Simulation summary

formula & space group & system & functional & result \\
\hline
Ba2C2F3GdO6 & Pbcn & - & HSE06 & ε_∞ 2.67; index of refraction (n) 1.63; birefringence Δn 0.039; normal-incidence reflectance below the band gap 0.058; α_e 16.8 Å³ per formula unit \\
EuLiO2 & Pnma & at 300 kelvin & r2SCAN & upper cut-off frequency enclosing 50% of the integrated spectral thermal conductivity κ(ω) 50 cm-1; upper cut-off frequency enclosing 90% of the integrated spectral thermal conductivity κ(ω) 151 cm-1 \\